First-principles data

Crystal & Space group & Case & Theory & Volume [Å³/atom] \\
\hline
Mg₂Au₄AlGa & P3̄m1, #164 & 1 + 1 superlattice & GGA-PBEsol & 17.9 \\
copper germanium sulphide (Cu₂GeS₃) & Imm2, #44 & - & r2SCAN meta-GGA & 18.3 \\